[rev-vdW-DF2] FeV2S6 in C2/m, -1% uniaxial strain along [010]: density of states N(E) averaged over approximately EF ± 0.2 eV = 0.422 states/eV per atom, strain energy = 0.875 meV per atom, uniaxial normal stress (compression negative) = -1.582 GPa
[DD-r2SCANH] orthorhombic AsOF in Pnma: computed electronic band gap = 6.34 eV